| crystal | symmetry | system | method | remark | result |
|---|---|---|---|---|---|
| a-Si3N4 with 4.3 NH2/nm² and 4.3 NH/nm² | - | MoCl5 adsorbed on a full inhibitor layer of 2,2,6,6-tetramethyl-3,5-heptanedione (enol) (bound by Hthd + NH2* → C11H19O2* + NH3; 1.7 per nm²), less one molecule per cell,, 1.16 nm² cell | rev-vdW-DF2//r2SCAN+rVV10 | not checked against measurements; one patch of a glass that a learned potential made; the adsorbed precursor is ionized, so this holds only at about one per cell; the reference layer relaxed to a lower form; the slab has a lower form | molecular adsorption energy (negative if bound) -0.98 eV |
| amorphous In-Ga-Zn-O (In:Ga:Zn = 2:1:1) | - | O atom (bonded to 3 In and 1 Zn; 2.73 Å from the defect) at an O vacancy holding one H (charge +1; as H on metal; the missing O was bonded to 4 In; nearest metals In at 2.0 Å, In at 2.3 Å, In at 2.5 Å, In at 2.7 Å and In at 3.6 Å) | r2SCAN | such values missed their lab check; a learned potential made the glass | quadrupole coupling C_Q of ¹⁷O 2.86 MHz; field-gradient asymmetry η 0.74 |
| F at the Ru(0001)/TiN(111) coincidence interface with Ti-terminated TiN | - | one solute atom per 1.01 nm², matched at 16:13 surface cells, rotated by 13.9°, TiN strained by 0.3% and 0.3% | PBEsol | the same calculation in r2SCAN missed its lab check; an idealized interface, with no sites tried inside the TiN; the conductor would break within itself first | Rice-Wang change in the work of separation per solute atom (negative if embrittling) (solute on the TiN fracture surface) -3.86 eV |
| BaAg2As2 | I4/mmm, tetragonal | r2SCAN structure | r2SCAN with spin–orbit coupling | - | mean Fermi velocity 4.62 ×10⁵ m/s |
| bare Pt(111) | - | one impact of a neutral 4 eV Xe atom, incident at 45° from the normal, on a line that passes 0.44 Å from Pt at the top and 1.89 Å from Pt at the top, slab at 0 K, depths below the host's highest atom, negative above it | r2SCAN molecular dynamics | one trajectory, not a mean | kinetic energy of the slab (at 167.4 fs) 0.55 eV; kinetic energy of the slab (at 173.4 fs) 0.60 eV; kinetic energy of the slab (at 245.4 fs) 0.45 eV; kinetic energy of the slab (at 281.4 fs) 0.45 eV; kinetic energy of the slab (at 317.4 fs) 0.59 eV; kinetic energy of the slab (at 389.4 fs) 0.77 eV |
| 4H-SiC | - | substitutional Pt on the Si site, 4H polytype, hexagonal (h) Si site, charge -1, 3 unpaired electrons, no free-carrier scattering, 1e20 defects/cm³ | HSE06 (partly with r2SCAN force constants) + T-matrix and Boltzmann transport | the same calculation in r2SCAN missed its lab check on dopants that give free carriers; the defect's scattering is probably a little low; leaves out scattering by the defect's spin or reorientation; from a small supercell, whose images affect the defect strongly | lattice thermal conductivity at 300 K (perpendicular to c) 147 W/(m K); lattice thermal conductivity at 300 K (along c) 130 W/(m K) |
| the reaction Ni(iPr-amd)2* → Ni(CH3CH(CH3)NC(CH2)NCH(CH3)CH3)(iPr-amd)* + H* on Si-terminated NiSi2(111) | - | iPr-amd: N,N'-diisopropylacetamidinate | rev-vdW-DF2 | - | C-H distance in the transition state (breaking bond) 1.72 Å; magnitude of the transition state's imaginary frequency (rigid slab) 583 cm-1; net Bader charge on the adsorbate in the transition state -1.17 e; zero-point correction to the forward barrier -0.18 eV |
| Ta/Al(111) (single adatom) | - | - | transition-state theory on PBEsol | the same calculation in r2SCAN+rVV10 missed its lab check on barriers; the search for paths was incomplete; a saddle lies slightly off the traced path; the prefactor is assumed, and may be tenfold off; only a scale, as the barrier is under 3 kT | rate per path of hopping in the easiest direction (250 °C) 1.2e+12 s⁻¹; rate per path of hopping in the easiest direction (400 °C) 2.6e+12 s⁻¹ |
| an isolated pair of neutral He and Hg atoms | - | lowest electronic state found, head-on collision, by centre-of-mass energy | scalar-relativistic r2SCAN | not checked against measurements | distance of closest approach (at 1 eV) 1.966 Å; distance of closest approach (at 3 eV) 1.606 Å; distance of closest approach (at 10 eV) 1.246 Å; distance of closest approach (at 30 eV) 0.962 Å; distance of closest approach (at 100 eV) 0.690 Å; distance of closest approach (at 300 eV) 0.4865 Å |
| alpha-quartz SiO2 | P3221 | Pt on Si's site, charge +1, spin 1/2, about C2 symmetry, nucleus: O with 1 Si at 1.68 Å and 1 Pt at 1.83 Å, 1.83 Å from the atom with the most spin, mean of 2 alike | HSE06 | the ground state is unsure | isotropic ¹⁷O hyperfine coupling a 1.95 MHz; axial ¹⁷O hyperfine coupling b (A∥ = a + 2b) -22.7 MHz; quadrupole coupling eQVzz/h of ¹⁷O -7.27 MHz; field-gradient asymmetry η 0.76; net spin on the atom (in its Voronoi cell) 0.061 electrons; net p spin on the atom (in its PAW sphere) 0.045 electrons |
| P21/c ZrO2 with 3.12% of the cations replaced by Co, charge-balanced by O vacancies at 1.56% site concentration | - | stress-free, one quasi-random Zr31CoO63 cell | r2SCAN+rVV10 | - | mean Bader charge of Co 1.36 e; mean Bader charge of Zr 2.68 e; mean Bader charge of O -1.34 e |
| electron-impact ion-pair formation from gas-phase HfOI2 giving HfOI⁺ and I⁻ | - | - | CCSD(T)//ωB97X-D3(BJ) | not checked against measurements | thermochemical threshold energy at 0 K 8.06 eV |
| zinc-blende SiGe | F-43m | vacancy of Ge next to interstitial O, an ordered alloy, charge 0 | r2SCAN | such values missed their lab check; one k-point can split like atoms by about 0.3 eV | initial-state Ge 2p binding-energy shift from the perfect crystal (mean over 4 atoms 3.6 Å from the defect's centre) -0.15 eV; initial-state Ge 2p binding-energy shift from the perfect crystal (mean over 2 atoms 3.7 Å from the defect's centre, the lower in value of 2 sorts there) 0.21 eV; initial-state Ge 2p binding-energy shift from the perfect crystal (mean over 2 atoms 3.7 Å from the defect's centre, the higher in value of 2 sorts there) 0.28 eV; initial-state Ge 2p binding-energy shift from the perfect crystal (one atom 4.4 Å from the defect's centre) -0.10 eV |
| antipolar orthorhombic (Pbca) ZrO2 doped with 6.25 cat.% Gd, charge-compensated by oxygen vacancies on 1.56% of the O sites | - | clamped to the polar phase's (111) plane at -1% biaxial strain, in its own lowest orientation, one quasi-random Zr30Gd2O63 cell | PBEsol | not checked against measurements | shortest edge of the pseudocubic cell 5.030 Å; middle edge of the pseudocubic cell 5.089 Å; longest edge of the pseudocubic cell 5.242 Å |
| an isolated pair of neutral Be and Au atoms | - | lowest electronic state found | scalar-relativistic r2SCAN | - | energy of the next electron configuration found above the lowest (0.15 Å apart) 0.55 eV; energy of the next electron configuration found above the lowest (0.2 Å apart) 0.41 eV; energy of the next electron configuration found above the lowest (0.25 Å apart) 0.31 eV; energy of the next electron configuration found above the lowest (0.3 Å apart) 0.03 eV; energy of the next electron configuration found above the lowest (0.35 Å apart) 0.51 eV; energy of the next electron configuration found above the lowest (0.4 Å apart) 0.84 eV |
| V_O in a-Ga-Zn-O (Ga:Zn = 5:1) | - | mean over sites | HSE06 | a learned potential made the glass; not checked against measurements | lowest single-hop barrier (charge +2, the vacancy moves) 0.74 eV |
| pristine (100) surface of TiN | - | tetrakis(dimethylamido)zirconium adsorbed on a full inhibitor layer of aniline (bound by aniline → C6H6N* + ½ H2; 4.5 per nm²), less one molecule per cell,, 1.78 nm² cell | r2SCAN+rVV10 | - | shortest distance from the molecule's H to an inhibitor's H 2.19 Å; height of the precursor's Zr above the undisturbed layer's top heavy atom 2.4 Å; net Bader charge of the adsorbed molecule 0.01 e |
| gaseous ZnCl(OH) | - | name: chloro(hydroxo)zinc | ωB97X-D3(BJ) | - | zero-point energy 0.377 eV |
| amorphous ternary oxide containing gallium and zinc in a mole ratio of 1 to 2 | - | metal with a share of the trapped electrons at an O vacancy (charge 0) | r2SCAN | such values missed their lab check; a learned potential made the glass | size of the quadrupole coupling C_Q of ⁶⁷Zn (mean over 4 sites where that is Zn) 19.1 MHz; size of the quadrupole coupling C_Q of ⁶⁷Zn (lowest of 4 sites where that is Zn) 8.5 MHz; size of the quadrupole coupling C_Q of ⁶⁷Zn (highest of 4 sites where that is Zn) 37.7 MHz; scatter (1σ) of the size of the quadrupole coupling C_Q of ⁶⁷Zn (over 4 sites where that is Zn) 13.8 MHz |
| non-crystalline InGaZnO4 | - | Ga atom (bonded to 4 O; 2.89 Å from the defect) at an O vacancy holding two H (charge +2; as one H on metal and a hydroxyl; the missing O was bonded to 2 In, 1 Ga and 1 Zn; nearest metals In at 2.0 Å, Zn at 2.1 Å, Ga at 2.3 Å, In at 2.8 Å and Zn at 3.2 Å) | HSE06 on r2SCAN geometries | such values missed their lab check; a learned potential made the glass | quadrupole coupling C_Q of ⁷¹Ga -14.5 MHz |
| Cr on Mo's site beside O on S's site in free-standing monolayer 2H-MoS2 | - | - | dielectric-dependent range-separated hybrid r2SCAN | - | most stable charge with Fermi level in mid gap 0.00 e; highest stable charge 1 e; lowest stable charge -1 e |
| O at the asymmetric Σ75 52.2° GB with planes (3 -4 0)/(2 -11 10) in face-centred cubic Cu | - | lowest arrangement found, 4.17 solute atoms per nm² | PBEsol + Landauer transport | the same calculation in r2SCAN missed its lab check on pure metals' clean boundaries; the solute changed the boundary's structure | specific resistance added to the clean boundary's 0.462 fΩ m²; specific resistance 0.657 fΩ m²; mean electron reflection probability 43.4 %; Landauer conductance per area 0.6613 ×10¹⁵ S/m² |
| 2L MoSe2 (R-type, AbA BcB → AbA CaC sliding) | - | at -1% biaxial strain, sites lettered from the bottom, anions in capitals | optB86b-vdW | not checked against measurements; sensitive to the choice of valence shells | interlayer binding energy 24.94 meV/Å²; sliding barrier 15.95 meV per unit cell; sliding barrier per area 1.735 meV/Å²; peak interlayer shear stress 468 MPa |
| rutile-type TiO2 with 2 substitutional La on the Ti sublattice and 2 interstitial Li per 8-formula-unit cell | - | lowest arrangement found, stress-free, space group Ima2, the ideal rutile cell's axes a ≤ b, single domain at 0 K and fixed strain | LDA | the same calculation in r2SCAN+rVV10 missed its lab check; the cell is polar, so this may be a frozen ferroelectric's response; undoped rutile TiO2 comes out much too soft | mean static permittivity 32.1; static permittivity along a 37.7; static permittivity along b 37.7; static permittivity along c 20.8 |